{"formula": "Si: silicon with 1 Au, 2 C and 2 H added, and 2 Si removed, structure fc0648", "xc": "PBEsol", "net change in energy since the start [eV]": -0.38}
{"formula": "MgLiH3", "sg": "R3c", "case": "ion: Li, by: vacancy, directions: 1", "xc": "r2SCAN (on a learned potential's structures, which DFT didn't relax again where its forces were small, with any size correction from that potential's own relaxations)", "Li migration energy Em (vacancy mechanism) [eV]": 0.81}
{"formula": "rhombohedral UCdO4", "case": "element: O, temperature: 1200, vacancies: 2", "xc": "PET-OMat corrected by r2SCAN, by classical dynamics", "remark": "the mean slope of a curved Arrhenius plot", "Arrhenius activation energy of oxygen diffusivity with 2% of oxygen sites unoccupied from MD simulations using a DFT-corrected machine-learning potential [eV]": 0.58}
{"formula": "Pt2O3Cl2", "sg": "I41", "case": "N dopant on an O site (N_O)", "xc": "DFT-r2SCAN", "RT width of the acceptor PL band [eV]": 0.40, "total Huang-Rhys (HR) factor of the defect centre": 5.9}
{"formula": "Ru: the Ru(0001) surface with 1 C, 1 Ru and 3 H added, structure f44955", "xc": "PBEsol", "net change in energy since the start [eV]": -0.33}
{"formula": "Zn2CuTeI3(111) surface", "sg": "Pmm2", "xc": "r2SCAN+rVV10", "depth of the valence band maximum below the vacuum level in semilocal DFT [eV]": 5.11, "electron affinity χ from a semilocal functional [eV]": 3.94}
{"formula": "TmS2", "sg": "P21/c", "xc": "DFT-HSE06", "remark": "4f levels left out", "calculated lowest direct bandgap [eV]": 1.99}
{"formula": "TiAsTe", "sg": "Immm", "case": "(011) surface", "xc": "DFT-r2SCAN", "electron work function [eV]": 4.98}